Sc3ZrTi2Co6 in #65 by PBEsol+DMFT => maximum dynamically screened moment of a d shell in the paramagnetic state 0.384 μB, largest instantaneous d-shell magnetic moment 1.611 μB, quasiparticle mass enhancement 1.649
BaCoIn3 in #221 by PBEsol+DMFT => maximum dynamically screened moment of a d shell in the paramagnetic state 0.183 μB, largest instantaneous d-shell magnetic moment 1.388 μB, quasiparticle mass enhancement 1.223
CoNi2 in #139, +1% equibiaxial strain in (001), other strain components zero by PBEsol+DMFT => maximum dynamically screened moment of a d shell in the paramagnetic state 1.165 μB, largest instantaneous d-shell magnetic moment 1.717 μB, quasiparticle mass enhancement 2.598
W3Ta8Mo in #71 by PBEsol+DMFT => maximum dynamically screened moment of a d shell in the paramagnetic state 0.063 μB, largest instantaneous d-shell magnetic moment 1.718 μB, quasiparticle mass enhancement 1.007